DFT results

compound & case & theory & remark & sphere-projected s population difference for the same atom (defective minus defect-free) \\
\hline
amorphous InGaZnO4 (a-InGaZnO4) & Zn atom (with a share of the trapped electrons; neighbours O at 1.94, 2.14 and 2.19 Å; nearest metal In at 2.58 Å; 3.68 Å from the defect) at interstitial H (charge -1; as a hydroxyl; nearest metals Ga at 2.5 Å, Ga at 2.5 Å, Zn at 2.6 Å, Zn at 3.0 Å and In at 3.3 Å) & r2SCAN meta-GGA & a learned potential made the glass; it may ionize in a larger cell; metals trap two of the electrons, and in HSE06 such forms are almost never as stable as charge +1; includes a lasting rearrangement of the glass & 0.12 \\